Simulation summary

TiN (Fm-3m, no. 225), titanium-site ruthenium, rich limits set by the pure elements or spontaneous vacancies, ignoring other compounds / optB86b-vdW on r²SCAN geometries (remark: not checked against measurements) / solution energy (Ti-rich, Ru from bulk Ru) 4.04 eV / solution energy (N-rich, Ru from bulk Ru) 1.52 eV
unpassivated β-Si3N4 (10-10) surface, etch step *NH + HBr(g) → Br (on 1 Si) + *NH-H (HBr splitting its H-Br bond; once the site has reacted with 1 HBr), 1.32 nm² cell / r²SCAN+rVV10 (remark: so low a frequency is only rough) / lower bound on the transition state's imaginary frequency 42 cm-1
gas-phase reaction Hf(CH3O)(MeCp)2(CH3) + Si(NH2)4 → Hf(CH3O)(MeCp)2(NH2) + Si(CH3)(NH2)3, second reactant: a molecular model of an amino group; surface modeled: silicon nitride / r²SCAN-D4//ωB97X-D3(BJ) (remark: not checked against measurements; another of the model's groups binds in the highest saddle, which may lie too low; part of the path wasn't followed, so the barrier may be higher) / activation enthalpy at 298 K (from separated reactants, singlet path) 103.1 kJ/mol
WC (P-6m2, no. 187), interstitial sodium (Na_i) diffusion / PBEsol on r²SCAN geometries (remark: not checked against measurements) / migration barrier (along [001]) 1.74 eV / migration barrier (in all three dimensions) 1.74 eV / solution energy at the highest saddle (against bulk Na) 13.36 eV